DFT results

CaAuZn3 in I4mm by optB86b-vdW => density of states within about 0.2 eV of the Fermi energy 0.460 states/eV per atom
YPdHgGe2 in I-4m2 by r²SCAN => density of states within about 0.2 eV of the Fermi energy 0.225 states/eV per atom